SiC (silicon carbide) (F4̄3m), C solute atom at an Si lattice site, coherent TB on (111),, rotation-type twin, total supercell charge 0 | DFT (r2SCAN) | Q_Bader(C), site nearest the fault plane: 0.08 e | shortest interatomic distance from C at the site adjacent to the fault plane (closest site): 1.68 Å | Bader charge on C in the bulk-like region far from the fault: 0.08 e | shortest interatomic distance to C at a site far from the fault: 1.676 Å | V_rel (far from the fault): -9.6 Å^3
Si(100)-(2×1), with one H on each dimer atom, C atom (in C2H6N; bonded to 3 H and N; one of 2 alike) of reacted Sn(NMe2)4 (split into C6H18N3Sn (on Si) and C2H6N (on Si)), coverage 0.85 per nm² | r²SCAN on r²SCAN+rVV10 geometries (remark: other products may be lower) | C Bader charge (ground state): 0.35 e | Bader atomic charge q(C) in the core-hole final state, hole charge counted: -0.80 e | ΔN_Bader of the adsorbate (core-hole state minus ground state, overestimates charge transfer): 0.17
O-covered Ir(111) (0.25 ML, fcc sites, 2×2), C atom (bonded to 2 H and 2 C; 4.1 Å above the adsorbate-free surface's top heavy atom) of intact adsorbed Ru(EtCp)2, coverage 0.98 × 10¹⁴ cm⁻² | r²SCAN on r²SCAN+rVV10 geometries (remark: partly dissociated, with a bond stretched by over 18%; the hole is probably overscreened in this small cell; a charge-transfer final state, so the main line may lie higher) | Bader atomic charge q(C) in the core-hole final state, hole charge counted: -1.10 e | ΔN_Bader of the adsorbate (core-hole state minus ground state, overestimates charge transfer): 0.49
clean (0001) surface of β-Si₃N₄, C atom (bonded to O, and to N and Si of the surface) of intact adsorbed CO, coverage 0.67 × 10¹⁴ cm⁻² | r²SCAN on r²SCAN+rVV10 geometries (remark: the surface is metastable, as it has a lower form) | C Bader charge (ground state): 0.91 e